- RuCo2Ni2 in R-3m, -0.8% biaxial strain in the (0001) plane: r2SCAN density of states N(E) averaged over approximately EF ± 0.2 eV 1.030 states/eV per atom, electron spin polarization in an energy window around EF -35.31 %, largest single-site spin moment (m_max) 1.942 μ_B, total energy per atom referenced to zero strain 2.335 meV/atom, average in-plane stress (σxx + σyy)/2 (tensile > 0) -4.359 GPa
- Li4HfPtO6 in C2: PBEsol (remark: doubtful) direction-averaged hole mass mh (harmonic mean) 2.485 m_0